Calculated properties

With rev-vdW-DF2, we obtain for atomic O adsorbed on Ru/Si-terminated CsCl-type RuSi(110) precovered with 12.3 O per nm² (0.97 nm² cell) (remark: the surface itself rearranges; the layer rearranges into a higher form than its reference, and a lower one may exist; the layer has a lower arrangement that the search missed; the search may have missed a lower arrangement of the layer; may include a further rebuilding of the surface) a net Bader charge of the adsorbate of -1.26 e, a work-function difference between the surface with and without the adsorbate of -0.43 eV and a wavenumber of the stiffest harmonic adsorbate mode of 711 1/cm.
Calculations on a Ni atom (in C5H5Ni; bonded to 5 C, and to 3 Si of the surface) of the adsorbed product of the step Si-H* + NiCp2 → Si-Ni(C5H5)* + CpH on Si(100)-(2×1), with one H on each dimer atom (coverage 0.85 per nm²) with r2SCAN ΔSCF on r2SCAN+rVV10 geometries (remark: not checked against measurements; the product may have lower forms; less sure for a transition metal in a compound) yield a XPS chemical shift of Ni 2p3/2 vs. Ni bonded to 4 C in Ni(CO)4(g) of -3.67 eV, an initial-state contribution to the nickel 2p3/2 chemical shift from nickel with 4 bonded carbon neighbours in Ni(CO)4 vapour of -1.63 eV and a Ni 2p3/2 BE shift due to final-state effects, referenced to Ni with 4 bonded C neighbors in Ni(CO)4 vapor of -2.04 eV.